First-principles data

Calculations on the Ti_{Zr} defect in Zr6C2N (No. 162) (on 1 of 18 sublattice sites) with GAM (remark: doubtful: the cells may differ in a second way, such as a distortion that only some of them made, so their differences needn't come from the stated change) yield a density of states N(E) averaged over approximately E_F ± 0.4 eV of 0.750 states/eV per atom. Calculations on the Ca_{Sr} defect (site 1 of 2) in ordered Sr4As0.5P2.5 (No. 82) (6.25% Ca doping) with HSE03 yield a density of states N(E) averaged over approximately E_F ± 0.4 eV of 0.773 states/eV per atom. Calculations on NbTi3C2N2 (No. 65) with r2SCAN+SOC yield a density of states N(E) averaged over approximately E_F ± 0.4 eV of 0.353 states/eV per atom. With DFT (r2SCAN), we obtain for the neutral V_{Co} defect in Al4NiCoRu2 (No. 123) (32-atom host supercell) (remark: doubtful: the average over energy may be far from the value at the Fermi level itself, and can even change the other way) a density of states N(E) averaged over approximately E_F ± 0.4 eV of 0.300 states/eV per atom. With HISS, we obtain for the neutral Se_{Sn} defect in SnCuAg2Se4 (No. 121) (32-atom host supercell) a density of states N(E) averaged over approximately E_F ± 0.4 eV of 0.407 states/eV per atom. Calculations on IrBaP (No. 198) with r2SCAN+SOC yield a density of states N(E) averaged over approximately E_F ± 0.4 eV of 0.304 states/eV per atom. With r2SCAN-L, we obtain for BaMnAlIn2 (P4/mmm) a density of states N(E) averaged over approximately E_F ± 0.4 eV of 0.508 states/eV per atom. Calculations on the Pd_{Ir} defect in Al3Ir (No. 194) (25% Pd doping) with v2-sregTM yield a density of states N(E) averaged over approximately E_F ± 0.4 eV of 0.254 states/eV per atom.